First-principles data

At the DFT (r2SCAN) level, LaAl4C3N (space group Cm, monoclinic) shows a density of 4.39 g/cm³, an energy above competing phases of 4 meV/atom and a cohesive energy of 5.71 eV/atom.
According to r2SCAN+rVV10, PbTiI6 (lead titanium iodide) (space group P-31c, trigonal) has a density of 5.29 g/cm³, an energy above competing phases of 21 meV/atom and a cohesive energy of 2.87 eV/atom.
According to DFT (r2SCAN), the Ni-Rh-Ga compound NiRh4Ga3 (space group Pmmm, orthorhombic) has an energy of formation of -0.6 eV/atom.
According to DFT (r2SCAN), Li2MgHf2N4 (lithium magnesium hafnium nitride) (space group P3m1, trigonal) has a net moment of 0.0 μB/atom.
According to hybrid DFT (HSE06), Zr(CO3)(OH)2 (space group P21, monoclinic) has a calculated least direct gap of 5.93 eV.
At the DFT (r2SCAN) level, ErHfN2 (erbium hafnium nitride) (space group Fd-3m, cubic) shows a bulk modulus of 234 GPa.
According to DFT (r2SCAN), ordered Sn0.75Ge1.25O3 (space group R-3, rhombohedral) has a shear modulus of 27 GPa and a Young's modulus of 65 GPa.
At the DFT (r2SCAN) level, ordered K1.2Li0.8BaMgH6 (space group R3m, rhombohedral) shows an electronic permittivity by r2SCAN of 3.64.
According to r2SCAN+rVV10, HgAlSiAs3 (space group C222) has a density of 5.68 g/cm³, an energy above competing phases of 84 meV/atom and a cohesive energy of 3.25 eV/atom.
According to DFT (r2SCAN), La16ThScZn18Si18 (space group P-6, hexagonal) has an energy of formation of -0.7 eV/atom.
At the DFT (r2SCAN) level, ordered In0.75Ga0.25N (space group Pmn21, orthorhombic) shows a volume of 14 Å³/atom.
At the DFT (r2SCAN) level, the (221) surface of ordered Mg0.5Cd0.5As2 (space group P2221, orthorhombic) (remark: may be polar) shows a surface energy of 0.6 J/m2.